First-principles data

Q: What does PBEsol give for monoclinic zirconium oxide (space group P21/c, #14) (ε_[001] = -1.5%, uniaxial) (remark: doubtful)?
A: The hole effective mass m_h* harmonically averaged over directions is 3.191 mₑ.

Task: estimate the r2SCAN result for ordered MgS0.25Se0.5Te0.25 (space group Pmm2, #25) (at 2 GPa) (remark: doubtful).
Answer: hole effective mass m_h* harmonically averaged over directions 0.652 mₑ

Task: estimate the MS-B86bl result for CdSbO2F (space group P21/m, #11).
Answer: hole effective mass m_h* harmonically averaged over directions 0.825 mₑ

Q: What does MGGAC give for CSe2 (carbon diselenide) (space group Pnma, #62)?
A: The hole effective mass m_h* harmonically averaged over directions is 1.715 mₑ.

Q: What does r2SCAN give for Zn2Sn2As3P (space group C2)?
A: The hole effective mass m_h* harmonically averaged over directions is 0.106 mₑ.

Q: What does r2SCAN+D3(BJ) give for α-krypton(II) fluoride (at 2 GPa) (remark: doubtful)?
A: The hole effective mass m_h* harmonically averaged over directions is 2.657 mₑ.

Task: estimate the TASK result for C4H12Br6O4Ta2 (space group P-1, #2) (at 1 GPa) (remark: doubtful).
Answer: hole effective mass m_h* harmonically averaged over directions 4.327 mₑ

Task: estimate the PBEsol result for ordered CsCaP0.5As0.5 (space group I-4m2, #119).
Answer: hole effective mass m_h* harmonically averaged over directions 1.038 mₑ and energy relative to the ordered P4mm structure -0.481 meV/atom

Q: What does TASK give for AuRbCs4O2Se (space group P4/mmm, #123) (remark: doubtful)?
A: The hole effective mass m_h* harmonically averaged over directions is 2.006 mₑ.

Task: estimate the r2SCAN result for AlGaInScAs4 (space group Pm, #6).
Answer: hole effective mass m_h* harmonically averaged over directions 0.183 mₑ

Task: estimate the PBEsol+U result for Sr3NiO4 (space group Pm-3m) (remark: not the ground state).
Answer: hole effective mass m_h* harmonically averaged over directions 0.950 mₑ and highest spin moment of any atom 1.856 μ_B

Task: estimate the PBEsol result for ScCsH2P2O8 (space group P21/c, #14) (uniaxial [100] strain of +4.5%, laterally clamped) (remark: doubtful).
Answer: hole effective mass m_h* harmonically averaged over directions 4.234 mₑ

Q: What does optB88-vdW give for GeIF3 (space group Cmc21, #36) (at 3 GPa) (remark: doubtful)?
A: The hole effective mass m_h* harmonically averaged over directions is 1.341 mₑ.

Q: What does r2SCAN give for RbHg2ScTe4 (space group I222) (+0.75% shear strain between [010] and [100])?
A: The hole effective mass m_h* harmonically averaged over directions is 1.615 mₑ, the strain energy is 0.079 meV/atom and the shear stress is 0.082 GPa.

Q: What does HSE06+D3 give for SnO (stannous oxide) (space group Cmce, #64) (remark: doubtful)?
A: The hole effective mass m_h* harmonically averaged over directions is 0.724 mₑ.

Task: estimate the PBEsol result for ZnGaF5 (space group Immm).
Answer: hole effective mass m_h* harmonically averaged over directions 1.914 mₑ

Task: estimate the PBEsol result for SiO2 (silicon dioxide) (space group Ama2, #40).
Answer: hole effective mass m_h* harmonically averaged over directions 4.973 mₑ

Task: estimate the r2SCAN+D3(BJ)-ATM+SOC result for C4OS5 (space group Pc) (at 2 GPa).
Answer: hole effective mass m_h* harmonically averaged over directions 1.576 mₑ

Q: What does TASK give for CdLiBN2 (space group I-4m2, #119)?
A: The hole effective mass m_h* harmonically averaged over directions is 0.919 mₑ.

Task: estimate the r2SCAN result for AuPF6 (space group C2/c, #15) (remark: doubtful: it relaxed to a cell whose proportions differ from the given one's by over 8%).
Answer: hole effective mass m_h* harmonically averaged over directions 5.880 mₑ and energy difference ΔE with respect to the Fm-3m phase -51.87 meV/atom

Task: estimate the LDA result for SnH3Cl (space group Cmc21, #36).
Answer: hole effective mass m_h* harmonically averaged over directions 1.653 mₑ

Task: estimate the GLLB-SC result for CaMoO4 (calcium molybdenum oxide) (space group I41/a, #88) (at 16 GPa) (remark: doubtful).
Answer: hole effective mass m_h* harmonically averaged over directions 2.526 mₑ

Task: estimate the r2SCAN+D3(BJ)-ATM result for C6H8FNTe2 (space group P41, #76).
Answer: hole effective mass m_h* harmonically averaged over directions 2.198 mₑ

Task: estimate the PBEsol result for ordered In0.625Ga0.375Se (space group Pm, #6) (constrained to the In5Ga3S8 lattice) (remark: doubtful).
Answer: hole effective mass m_h* harmonically averaged over directions 0.625 mₑ

Q: What does MS-PBEl give for CaPb2B6O12 (space group R-3, #148) (-2.25% (0001) biaxial strain)?
A: The hole effective mass m_h* harmonically averaged over directions is 1.584 mₑ.

Task: estimate the PBEsol result for MgTl2Br2Cl2 (space group I4/mmm, #139).
Answer: hole effective mass m_h* harmonically averaged over directions 0.764 mₑ, Hill-averaged shear modulus G_H 9.92 GPa, Young's modulus E in the Hill approximation 26.52 GPa, elastic tensor component C11 50.75 GPa and elastic tensor component C12 16.16 GPa

Task: estimate the PBEsol result for ordered Ba1.5Sr0.5GeO4 (space group Amm2, #38) (shear strain of +4.5% between the [100] and [010] directions).
Answer: hole effective mass m_h* harmonically averaged over directions 1.751 mₑ, strain energy 5.142 meV/atom and shear stress 2.580 GPa

Task: estimate the PBEsol result for ordered Zr0.25Ti0.75O2 (space group Pm, #6) (ε_[010] = +2.4%, uniaxial).
Answer: hole effective mass m_h* harmonically averaged over directions 1.527 mₑ, strain energy 5.905 meV/atom and stress along the uniaxial loading direction (positive for tension) 6.477 GPa

Task: estimate the SCAN+rVV10 result for CO2 (carbon dioxide) (space group P42/mnm, #136) (remark: doubtful).
Answer: hole effective mass m_h* harmonically averaged over directions 2.793 mₑ

Task: estimate the vdW-DF2 result for ordered RbCuS0.5Te0.5 (space group Amm2, #38).
Answer: hole effective mass m_h* harmonically averaged over directions 1.056 mₑ

Q: What does SOGGA give for AgSr2O2Br (space group R-3m, #166) (remark: doubtful)?
A: The hole effective mass m_h* harmonically averaged over directions is 5.027 mₑ.

Task: estimate the HLE17 result for Ag4SF2 (space group I4/mmm, #139).
Answer: hole effective mass m_h* harmonically averaged over directions 1.119 mₑ